Computed values

Compound; Space group; Case; Method; Remark; Result
wurtzite GaN; -; complex formed by interstitial H and interstitial H, charge 0, C3v symmetry; HSE06 at r2SCAN's lattice; -; bond length r(H–H) in the defect center 0.732 angstrom
β-Ga2O3; C2/m; interstitial H next to interstitial H, charge 0, Cs symmetry; PBEsol at r2SCAN's lattice; the structure may be metastable in r2SCAN; bond length r(H–H) in the defect center 0.764 angstrom
4H-SiC; P63mc; interstitial H next to interstitial H, 4H polytype, charge 0, C3v symmetry; r2SCAN meta-GGA; -; "bond length r(H–H) in the defect center 0.747 angstrom; net integrated spin magnetization 0 Bohr magnetons"
HfZrO4; Pc; interstitial H next to interstitial H, polar orthorhombic phase, Hf and Zr in alternate (001) planes, charge 0, C1 symmetry; PBEsol at r2SCAN's lattice; -; bond length r(H–H) in the defect center 0.776 angstrom
2H-WSe2; -; complex formed by interstitial H and interstitial H, 2H polytype, at the measured lattice, charge 0, Ci but nearly C2h symmetry; HSE06 hybrid DFT; -; bond length r(H–H) in the defect center 0.750 angstrom
diamond cubic Si; -; complex formed by interstitial H and interstitial H, charge 0, nearly D2d symmetry; HSE06 at r2SCAN's lattice; -; d(H–H) at the defect (64-site cell, 1 k-point) 0.768 angstrom
low quartz (SiO2); -; complex formed by interstitial H and interstitial H, charge 0, C2 symmetry; RPBE at r2SCAN's lattice; -; bond length r(H–H) in the defect center 0.734 angstrom